DFT (r2SCAN) run on amorphous In-Ga oxide (In:Ga = 1:2), Ga atom (bonded to 4 O; 2.33 Å from the defect) at interstitial H (charge -1; as H on metal; nearest metals In at 1.8 Å, Ga at 2.3 Å, Ga at 2.5 Å, In at 3.0 Å and In at 3.1 Å) (remark: such values missed their lab check; a learned potential made the glass; usually not the lowest form at this charge) finished: ⁷¹Ga quadrupolar coupling constant C_Q = 14.5 MHz, asymmetry ηQ of the quadrupole coupling tensor = 0.71
LAK on r²SCAN geometries run on amorphous Ga-Zn oxide (Ga:Zn = 1:1), Ga atom (bonded to 4 O; 2.93 Å from the defect) at an O vacancy holding two H (charge +2; as one H on metal and a hydroxyl; the missing O was bonded to 2 Ga and 1 Zn; nearest metals Ga at 1.7 Å, Ga at 1.9 Å, Zn at 2.3 Å, Zn at 2.7 Å and Ga at 3.4 Å) (remark: such values missed their lab check; a learned potential made the glass) finished: ⁷¹Ga quadrupolar coupling constant C_Q = 20.3 MHz
LAK on r²SCAN geometries run on amorphous oxide with a metal composition of In:Ga:Zn = 1:4:1, Ga atom (bonded to 4 O; 3.40 Å from the defect) at an O vacancy holding one H (charge -1; as H on metal; the missing O was bonded to 2 Ga and 1 Zn; nearest metals Ga at 1.5 Å, Ga at 1.5 Å, Zn at 2.1 Å, Zn at 3.5 Å and Zn at 3.6 Å) (remark: such values missed their lab check; a learned potential made the glass; metals trap two of the electrons, and in HSE06 such forms are almost never as stable as charge +1) finished: ⁷¹Ga quadrupolar coupling constant C_Q = -28.1 MHz
LAK on r²SCAN geometries run on non-crystalline Ga₂O₃, Ga atom (bonded to 5 O; 3.77 Å from the defect) at an O vacancy holding one H (charge -1; as H on metal; the missing O was bonded to 3 Ga; nearest metals Ga at 1.7 Å, Ga at 1.9 Å, Ga at 2.1 Å, Ga at 3.1 Å and Ga at 3.3 Å) (remark: such values missed their lab check; a learned potential made the glass; metals trap two of the electrons; includes a lasting rearrangement of the glass; the sign means little, as η is near 1) finished: ⁷¹Ga quadrupolar coupling constant C_Q = 31.2 MHz
HSE06 on r²SCAN geometries run on amorphous In-Ga-Zn oxide (In:Ga:Zn = 4:1:1), Ga atom (bonded to 5 O at 1.86 to 1.98 Å), defect-free, quenched sample 7 (remark: such values missed their lab check; a learned potential made the glass) finished: ⁷¹Ga quadrupolar coupling constant C_Q = 10.8 MHz
DFT (r2SCAN) run on amorphous oxide with a metal composition of In:Ga:Zn = 2:3:1, Ga atom (bonded to 4 O; 3.62 Å from the defect) at an O vacancy (charge 0; the missing O was bonded to 2 In, 1 Ga and 1 Zn; nearest metals Zn at 1.6 Å, Ga at 1.7 Å, In at 2.4 Å, In at 2.6 Å and In at 3.5 Å) (remark: such values missed their lab check; a learned potential made the glass) finished: ⁷¹Ga quadrupolar coupling constant C_Q = -7.5 MHz, asymmetry ηQ of the quadrupole coupling tensor = 0.67
DFT (r2SCAN) run on amorphous oxide of In and Ga in the atomic ratio 2:1, Ga atom (bonded to 4 O at 1.83 to 1.94 Å), non-defective cell, melt-quench realization 7 (remark: such values missed their lab check; a learned potential made the glass) finished: ⁷¹Ga quadrupolar coupling constant C_Q = 29.4 MHz, asymmetry ηQ of the quadrupole coupling tensor = 0.76
HSE06 on r²SCAN geometries run on amorphous oxide of In and Ga in the atomic ratio 1:5, Ga atom (bonded to 4 O; 3.61 Å from the defect) at an O vacancy holding one H (charge -1; as H on metal; the missing O was bonded to 1 In and 2 Ga; nearest metals Ga at 1.3 Å, Ga at 1.8 Å, In at 2.4 Å, Ga at 3.1 Å and Ga at 3.6 Å) (remark: such values missed their lab check; a learned potential made the glass; the structure isn't a minimum in HSE06; it may ionize in a larger cell; metals trap two of the electrons, and in HSE06 such forms are almost never as stable as charge +1) finished: ⁷¹Ga quadrupolar coupling constant C_Q = 12.5 MHz
DFT (r2SCAN) run on amorphous oxide of Ga and Zn in the atomic ratio 2:1, Ga atom (bonded to 4 O; 3.96 Å from the defect) at an O vacancy (charge 0; the missing O was bonded to 2 Ga and 1 Zn; nearest metals Ga at 1.5 Å, Ga at 1.6 Å, Zn at 2.4 Å, Zn at 3.1 Å and Ga at 3.2 Å) (remark: such values missed their lab check; a learned potential made the glass) finished: ⁷¹Ga quadrupolar coupling constant C_Q = 17.2 MHz, asymmetry ηQ of the quadrupole coupling tensor = 0.06
HSE06 on r²SCAN geometries run on a-InGaZnO₄ (low density, 5.24 g/cc), Ga atom (bonded to 4 O; 2.85 Å from the defect) at an O vacancy with one H 2.8 Å away (charge -1; as H on metal; the missing O was bonded to 2 Ga and 2 Zn; the metals nearest to the vacant site are Ga at 1.5 Å, Ga at 1.6 Å, Zn at 2.5 Å, Zn at 2.8 Å and Ga at 3.6 Å) (remark: such values missed their lab check; a learned potential made the glass; metals trap two of the electrons, and in HSE06 such forms are almost never as stable as charge +1; the sign means little, as η is near 1) finished: ⁷¹Ga quadrupolar coupling constant C_Q = 16.6 MHz
HSE06 on r²SCAN geometries run on amorphous In-Ga-Zn oxide (In:Ga:Zn = 1:2:1), Ga atom (bonded to 5 O; 3.39 Å from the defect) at an O vacancy with one H 3.5 Å away (charge -1; as H on metal; the missing O was bonded to 1 In and 2 Ga; the metals nearest to the vacant site are In at 1.5 Å, Ga at 1.7 Å, In at 2.6 Å, Ga at 2.9 Å and Ga at 3.2 Å) (remark: such values missed their lab check; a learned potential made the glass; metals trap two of the electrons, and in HSE06 such forms are almost never as stable as charge +1) finished: ⁷¹Ga quadrupolar coupling constant C_Q = 16.9 MHz
LAK on r²SCAN geometries run on amorphous oxide of In and Ga in the atomic ratio 1:1, Ga atom (bonded to 5 O; 2.72 Å from the defect) at interstitial H (charge -1; as a hydroxyl; nearest metals Ga at 2.3 Å, Ga at 2.6 Å, In at 2.6 Å, Ga at 2.7 Å and In at 2.7 Å) (remark: such values missed their lab check; a learned potential made the glass; metals trap two of the electrons, and in HSE06 such forms are almost never as stable as charge +1; includes a lasting rearrangement of the glass) finished: ⁷¹Ga quadrupolar coupling constant C_Q = 9.5 MHz
LAK on r²SCAN geometries run on amorphous oxide of Ga and Zn in the atomic ratio 5:1, Ga atom (neighbours O at 1.94, 1.95, 2.06 and 2.12 Å; H at 1.53 Å; nearest metal Ga at 3.06 Å; 1.53 Å from the defect) at an O vacancy holding two H (charge 0; as two H on metals; the missing O was bonded to 3 Ga; nearest metals Ga at 1.9 Å, Ga at 2.1 Å, Ga at 2.6 Å, Ga at 3.0 Å and Ga at 3.4 Å) (remark: such values missed their lab check; a learned potential made the glass) finished: ⁷¹Ga quadrupolar coupling constant C_Q = -26.3 MHz, asymmetry ηQ of the quadrupole coupling tensor = 0.82
DFT (r2SCAN) run on amorphous In-Ga-Zn oxide (In:Ga:Zn = 3:2:1), Ga atom (bonded to 5 O; 3.32 Å from the defect) at an O vacancy holding one H (charge -1; as H on metal; the missing O was bonded to 2 In and 1 Ga; nearest metals Ga at 1.7 Å, In at 1.8 Å, In at 2.2 Å, Ga at 3.1 Å and Ga at 3.4 Å) (remark: such values missed their lab check; a learned potential made the glass; it may ionize in a larger cell; metals trap two of the electrons, and in HSE06 such forms are almost never as stable as charge +1) finished: ⁷¹Ga quadrupolar coupling constant C_Q = 16.2 MHz, asymmetry ηQ of the quadrupole coupling tensor = 0.79
DFT (r2SCAN) run on amorphous oxide with a metal composition of In:Ga:Zn = 1:3:2, Ga atom (neighbours O at 1.86, 1.87 and 1.89 Å; H at 1.53 Å; nearest metal Zn at 2.86 Å; 1.53 Å from the defect) at an O vacancy holding one H (charge -1; as H on metal; the missing O was bonded to 2 Ga and 1 Zn; nearest metals Ga at 1.6 Å, Zn at 1.7 Å, Ga at 1.9 Å, Ga at 2.9 Å and Zn at 3.4 Å) (remark: such values missed their lab check; a learned potential made the glass; it may ionize in a larger cell; metals trap two of the electrons, and in HSE06 such forms are almost never as stable as charge +1) finished: ⁷¹Ga quadrupolar coupling constant C_Q = -31.9 MHz, asymmetry ηQ of the quadrupole coupling tensor = 0.52
LAK on r²SCAN geometries run on amorphous In-Ga-Zn oxide (In:Ga:Zn = 2:1:3), Ga atom (bonded to 4 O; to 5 O without the defect; 2.72 Å from the defect) at an O vacancy holding one H (charge +1; as H on metal; the missing O was bonded to 2 In and 1 Ga; nearest metals In at 2.1 Å, In at 2.3 Å, Ga at 2.7 Å, Zn at 3.0 Å and Ga at 3.2 Å) (remark: such values missed their lab check; a learned potential made the glass; includes a lasting rearrangement of the glass) finished: ⁷¹Ga quadrupolar coupling constant C_Q = 39.0 MHz